Calculated properties

formula  space group  case  functional  distance from the N atom to its nearest neighbour, O (charge +5) [Å]  displacement of the N atom from the lattice site (charge +5) [Å]  distance from the N atom to its nearest neighbour, O (charge +4) [Å]  displacement of the N atom from the lattice site (charge +4) [Å]
zirconium silicate (ZrSiO$_4$)  I4$_1$/amd, #141  substitutional nitrogen impurity at the oxygen site (N$_{O}$)  DFT-r2SCAN  1.15  1.55  1.17  1.24